Computed values

Crystal	Symmetry	Case	Theory	Remark	Result
Sc<sub>6</sub>Al<sub>2</sub>N	Fm-3m, #225	neutral H<sub>i</sub>, cell size N<sub>atoms</sub> = 36	PBEsol	-	D(E) averaged from about 0.4 eV below to about 0.4 eV above E<sub>F</sub> 0.822 states/eV per atom
Pt<sub>3</sub>Au<sub>2</sub>	P-3m1, #164	-	PBEsol	-	D(E) averaged from about 0.4 eV below to about 0.4 eV above E<sub>F</sub> 0.958 states/eV per atom
BaIr<sub>8</sub>P<sub>4</sub>	P-1, #2	As<sub>P</sub>, 1 in every 8 substituted	TM	-	D(E) averaged from about 0.4 eV below to about 0.4 eV above E<sub>F</sub> 0.426 states/eV per atom
NbRh	Pmma, #51	-	PBEsol	-	D(E) averaged from about 0.4 eV below to about 0.4 eV above E<sub>F</sub> 0.889 states/eV per atom
Ra<sub>2</sub>YOsO<sub>6</sub>	Fm-3m, #225	-	PBEsol	not the ground state; doubtful: the moment doesn't fit the electron count, so bands are partly filled on this k-mesh	D(E) averaged from about 0.4 eV below to about 0.4 eV above E<sub>F</sub> 0.292 states/eV per atom; near-E<sub>F</sub> spin polarization 38.46 %; largest atomic spin magnetic moment 1.372 μ_B
alpha-tin	-	Be<sub>Sn</sub>, 1 in every 32 substituted	PBEsol	-	D(E) averaged from about 0.4 eV below to about 0.4 eV above E<sub>F</sub> 0.279 states/eV per atom
La<sub>2</sub>Pd<sub>4</sub>GeAs<sub>3</sub>	P-4m2, #115	neutral As<sub>i</sub>, cell size N<sub>atoms</sub> = 30	r2SCAN	-	D(E) averaged from about 0.4 eV below to about 0.4 eV above E<sub>F</sub> 0.389 states/eV per atom
Nb<sub>3</sub>V<sub>8</sub>Mo	P3m1, #156	-	PBEsol	-	D(E) averaged from about 0.4 eV below to about 0.4 eV above E<sub>F</sub> 0.881 states/eV per atom
Sr<sub>2</sub>CaIr	Pnma, #62	neutral Xe<sub>i</sub>, cell size N<sub>atoms</sub> = 32	r2SCAN	-	D(E) averaged from about 0.4 eV below to about 0.4 eV above E<sub>F</sub> 0.528 states/eV per atom
Ti2AgAl5	P4/mmm	Hg substituting for Al (next to 8 Al and 4 Ti), 1 in 20	HSE06	-	D(E) averaged from about 0.4 eV below to about 0.4 eV above E<sub>F</sub> 0.303 states/eV per atom
Pd3Te8	R-3	-	r2SCAN+SOC	-	D(E) averaged from about 0.4 eV below to about 0.4 eV above E<sub>F</sub> 0.506 states/eV per atom
WGe2	I4/mmm	Mg substituting for Ge, 1 in 18	HSE06	-	D(E) averaged from about 0.4 eV below to about 0.4 eV above E<sub>F</sub> 0.235 states/eV per atom
RuPt<sub>9</sub>Pd<sub>2</sub>	P4/mmm, #123	Cu<sub>Pt</sub> (site 1 of 4), 1 in every 18 substituted	PBEsol	-	D(E) averaged from about 0.4 eV below to about 0.4 eV above E<sub>F</sub> 1.356 states/eV per atom
Ni<sub>3</sub>C (nickel carbide)	P6<sub>3</sub>22, #182	Pd<sub>Ni</sub>, 1 in every 18 substituted	r2SCAN	-	D(E) averaged from about 0.4 eV below to about 0.4 eV above E<sub>F</sub> 0.631 states/eV per atom
ordered Hf<sub>0.5</sub>Zr<sub>0.5</sub>TaGe	I4mm, #107	-	BEEF-vdW	-	D(E) averaged from about 0.4 eV below to about 0.4 eV above E<sub>F</sub> 0.492 states/eV per atom
CaCu2O3	Pmmn	Rh substituting for Cu, 25% Rh	HSEsol+SOC	-	D(E) averaged from about 0.4 eV below to about 0.4 eV above E<sub>F</sub> 0.249 states/eV per atom
ErNi2P2	I4/mmm	-	r2SCAN+SOC	-	D(E) averaged from about 0.4 eV below to about 0.4 eV above E<sub>F</sub> 0.740 states/eV per atom; largest atomic spin magnetic moment 2.694 μ_B; magnitude of the largest atomic orbital magnetic moment 1.023 μ_B
D022 VAl3	I4/mmm	Ge substituting for V, 1 in 9	PBEsol	-	D(E) averaged from about 0.4 eV below to about 0.4 eV above E<sub>F</sub> 0.466 states/eV per atom
CSn2Pb	Pmn21	-	r2SCAN	-	D(E) averaged from about 0.4 eV below to about 0.4 eV above E<sub>F</sub> 0.382 states/eV per atom
Sc<sub>4</sub>InSnC<sub>2</sub>	P-6m2, #187	Ta<sub>Sc</sub> (site 1 of 2), 1 in every 16 substituted	PBEsol	-	D(E) averaged from about 0.4 eV below to about 0.4 eV above E<sub>F</sub> 0.488 states/eV per atom
ordered AlP<sub>0.5</sub>As<sub>0.5</sub>	P-6m2, #187	Si<sub>As</sub>, 1 in every 9 substituted	HSE06	-	D(E) averaged from about 0.4 eV below to about 0.4 eV above E<sub>F</sub> 0.172 states/eV per atom
ScZrRh2	P4/mmm	-	r2SCAN	-	D(E) averaged from about 0.4 eV below to about 0.4 eV above E<sub>F</sub> 0.710 states/eV per atom
Hf3AlC2 MAX phase	P63/mmc	neutral Hf vacancy (6-fold site), 36-atom cell	r2SCAN	-	D(E) averaged from about 0.4 eV below to about 0.4 eV above E<sub>F</sub> 0.254 states/eV per atom
Mn<sub>3</sub>SnGe<sub>2</sub>	P6/mmm, #191	Al<sub>Sn</sub>, 1 in every 6 substituted	PBEsol	-	D(E) averaged from about 0.4 eV below to about 0.4 eV above E<sub>F</sub> 0.671 states/eV per atom; near-E<sub>F</sub> spin polarization -1.46 %; net μ<sub>spin</sub> per cell 34.25 μ_B; largest atomic spin magnetic moment 2.097 μ_B
W<sub>2</sub>CoPt<sub>4</sub>Cu	Pmmm, #47	Cd<sub>Cu</sub>, 1 in every 4 substituted	PBEsol	-	D(E) averaged from about 0.4 eV below to about 0.4 eV above E<sub>F</sub> 1.185 states/eV per atom; net μ<sub>spin</sub> per cell 0.001 μ_B; largest atomic spin magnetic moment 1.400 μ_B
HfTi2TaS2Te5Se	Pm	-	LDA	-	D(E) averaged from about 0.4 eV below to about 0.4 eV above E<sub>F</sub> 0.494 states/eV per atom
ordered Sn<sub>0.4</sub>Ge<sub>0.6</sub>	Cm, #8	neutral V<sub>Ge</sub> (next to 3 Ge and 1 Sn), cell size N<sub>atoms</sub> = 30	HSE06	doubtful: a label or description may not fit the structure that was computed	D(E) averaged from about 0.4 eV below to about 0.4 eV above E<sub>F</sub> 0.174 states/eV per atom
RuCo<sub>2</sub>NiAl<sub>4</sub>	C2, #5	-	vdW-DF2	-	D(E) averaged from about 0.4 eV below to about 0.4 eV above E<sub>F</sub> 0.394 states/eV per atom; largest atomic spin magnetic moment 0.002 μ_B
Pd2SbTe3	P-3	Bi substituting for Sb, 1 in 6	r2SCAN	-	D(E) averaged from about 0.4 eV below to about 0.4 eV above E<sub>F</sub> 0.450 states/eV per atom
Zr3GeSi	C2/m	neutral Zr vacancy (next to 2 Ge and 4 Si), 30-atom cell	r2SCAN+SOC	-	D(E) averaged from about 0.4 eV below to about 0.4 eV above E<sub>F</sub> 0.683 states/eV per atom
NbWCo4	P-3m1	Pd substituting for Co (site 1 of 3), 1 in 24	PBEsol	-	D(E) averaged from about 0.4 eV below to about 0.4 eV above E<sub>F</sub> 1.464 states/eV per atom
LaScNi<sub>10</sub>	Pmmm, #47	neutral V<sub>Ni</sub> (site 1 of 5), cell size N<sub>atoms</sub> = 24	r2SCAN+rVV10	-	D(E) averaged from about 0.4 eV below to about 0.4 eV above E<sub>F</sub> 0.927 states/eV per atom; near-E<sub>F</sub> spin polarization -52.02 %; net μ<sub>spin</sub> per cell 7.245 μ_B; largest atomic spin magnetic moment 0.564 μ_B